DFT results

[DFT (r2SCAN)] CoIr₁₄Ga₁₆(111) slab (space group Fm3̄m), nonmagnetic calculation: surface energy = 1.54 J/m2
[hybrid DFT (HSE06)] Li₁₂Mo₅PoO₂₄ (space group P1): theoretical band gap = 3.81 eV
[DFT (r2SCAN)] Co₇Zn₄Si (space group Immm): formation energy = -0.03 eV/atom
[DFT (r2SCAN)] BaTa5Ru4 (space group P4/nmm): density = 11.14 g/cm³, energy above competing phases = 133 meV/atom, cohesive energy = 6.93 eV/atom, states at Fermi level = 0.46 per eV per atom
[hybrid DFT (HSE06)] Ni₃Ga₃Al (space group Ia3̄d): theoretical band gap = 0.00 eV
[r²SCAN+D4] SbTe₅ (space group C2): density = 5.99 g/cm³, energy above competing phases = 31 meV/atom
[r²SCAN+U] MgNiSb₂O₇ (space group P1̄): shear modulus = 84 GPa, Young's modulus = 212 GPa
[DFT (r2SCAN)] NiAu₂₆HgTl₁₄As₄P₂₄ (space group Pm): bulk modulus = 74 GPa
[the study of a defect (r²SCAN, against HSE06's band edges)] SrLaAlTiO₆ (space group R3), interstitial silver atom (Agᵢ): defect's formation energy in mid-gap, under the growth that favours it = 6.49 eV, mid-gap cost of interstitial Ag from its element = 6.49 eV
[DFT (r2SCAN)] Al₂VO₄ (space group P4₁22): largest atomic moment = 2.04 μB, magnetisation = 0.00 T, lead of parallel spins over the best other order = -313 meV per magnetic atom
[the study of a defect (r²SCAN+rVV10, against HSE06's band edges)] CuAlI4 (space group I222), interstitial H: defect's formation energy in mid-gap, under the growth that favours it = 1.91 eV
[the study of a defect (r²SCAN+rVV10, against HSE06's band edges, with one trapped carrier's self-interaction removed)] CdBeTe₂ (space group Pca2₁), substitutional antimony impurity at the tellurium site (Sb_Te): defect's formation energy in mid-gap, under the growth that favours it = 0.19 eV
[DFT (r2SCAN)] Sc4AsSe3 (space group I4/mmm): net magnetic moment = 0.00 μB/atom
[DFT (r2SCAN)] KIrO₄ (space group I4₁/a): formation energy = -0.93 eV/atom
[DFT (r2SCAN)] Zr₇Ni₈RuAs₈ (space group Pm): formation energy = -0.84 eV/atom
[HSE06+D3] W₂PO₈F (space group C2): theoretical least direct gap = 2.83 eV, theoretical band gap with spin-orbit coupling = 2.81 eV, density = 5.43 g/cm³, energy above competing phases = 15 meV/atom
[r²SCAN+rVV10] CsAgF4 (space group Cmc21): density = 4.30 g/cm³, energy above competing phases = 47 meV/atom, cohesive energy = 3.14 eV/atom
[DFT (r2SCAN)] Ag₃TiCl₆ (space group P3̄1c), neutral vacancy on the silver sublattice (V_Ag): change of the net moment by a vacancy = 1.65 μB
[DFT (r2SCAN)] Co7OsPt24 (space group Pm-3m): volume = 14.6 Å³/atom
[hybrid DFT (HSE06)] CaLa₂SnO₆ (space group R3̄): theoretical band gap = 5.78 eV
[hybrid DFT (HSE06)] Sr3W2O9 (space group C2/c): formation energy = -2.69 eV/atom
[DFT (r2SCAN)] ReOsAlSi₂ (space group I4mm): formation energy = -0.52 eV/atom
[the study of a defect in HSE06 (with r²SCAN's lattice and size correction)] magnesium hafnate (MgHfO₃) (space group R3c), substitutional antimony impurity at the hafnium site (Sb_Hf): Sb's donor level below the conduction-band bottom, by HSE06 = 2.70 eV, defect's acceptor level by HSE06, above the valence-band top = 4.27 eV, defect's deepest level by HSE06, from the nearer band edge = 2.70 eV
[DFT (PBEsol)] CuSb(112̄1) slab (space group P6₃/mmc): work function = 4.47 eV